Formula  Case  Theory  Remark  Ge(attacked)–Ge(leaving) distance [angstrom]  Distance between the attacked Ge and the attacking H of the molecule [angstrom]  r(attacking H···transferred H) [angstrom]  Ge(leaving)–H(transferred) distance [angstrom]
GeSe glass  reaction Ge-Ge + H2 → Ge-H + H-Ge of one molecule with one Ge-Ge bond, at one 2.5 Å bond picked for a low product, with the attacked Ge bonded to 3 Se and 1 Ge, and the leaving Ge to 4 Ge at angles of 82°, 107° and 112° to the bond, in the product  r2SCAN+rVV10  a learned potential made the glass  3.57  1.54  4.49  1.55